We ran DFT-LDA on Ni1 P1 S1 (Pca2_1, no. 29) (remark: doubtful: it includes the strain energy of another functional's geometry) and found that its formation energy per atom is -0.52 eV atom⁻¹. When a neutral B vacancy (site 1 of 3) in UWB4 (Cmmm) (24-atom cell) is calculated with HSE06 hybrid DFT, the average DOS within approximately ±0.4 eV of the Fermi level is 0.281 states/eV per atom, the spin polarisation near the Fermi level is 1.39 % and the maximum atom-resolved spin moment is 1.583 μ_B. We ran PET-MAD-S 1.6 (machine-learned potential) on Pb6 S2 Se3 Te1 (C2, no. 5) and found that its highest zone-center phonon frequency of the computed cell is 173.0 cm-1 and its ΔE_mix vs. C2/m Pb3SSe2 and C2/m Pb3STe2 is 6.708 meV atom⁻¹. When a (001) film of V2W5 (about 14 Å thick ({310} on the underlying cubic axes)) is calculated with GGA-PBEsol, the average DOS within approximately ±0.2 eV of the Fermi level is 0.662 states/eV per atom. We ran GGA-PBEsol on yttrium zirconium nitride (Y2ZrN3) (I4/mmm, no. 139) and found that its average DOS within approximately ±0.4 eV of the Fermi level is 0.186 states/eV per atom. We ran DFT-LDA on ordered Hf0.5Zr2.5Ru2 (P4/mmm, no. 123) (remark: doubtful: it includes the strain energy of another functional's geometry) and found that its formation energy per atom is -0.48 eV atom⁻¹. We ran HSE06 hybrid DFT on the Br2 Cl4 Cs2 Te1(100) surface (I4/mmm, no. 139) (3.8-Å-thick slab) and found that its CBM depth below vacuum is 3.19 eV. When yttrium ruthenium gallium germanide (Y3RuGa3Ge2) (P-62m, no. 189) is calculated with MS-PBEl, the average DOS within approximately ±0.2 eV of the Fermi level is 0.343 states/eV per atom. We ran r2SCAN meta-GGA on a neutral Rb vacancy in RbAlC2O6 (R-3) (40-atom cell, from the pure elements) and found that its energy of formation is 5.68 eV. We ran HISS on the (100) surface of yttrium gallium silicide (Y3GaSi3) (Imm2, no. 44) (9.7-Å-thick slab) and found that its calculated band gap E_g is 0.00 eV. When Pd3Ag4 (Immm) is calculated with r2SCAN meta-GGA, the cell length a is 2.850 Å, the b-axis lattice constant is 3.982 Å, the unit cell dimension c is 19.93 Å, the ρ is 11.02 g/cm³, the mean distance to the closest neighbouring atom is 2.827 Å and the closest atom–atom distance is 2.827 Å. We ran HSE06@PBE on the hexagonal lanthanum oxysulfide(11-20) surface (4.0-Å-thick slab) and found that its calculated band gap E_g is 3.91 eV.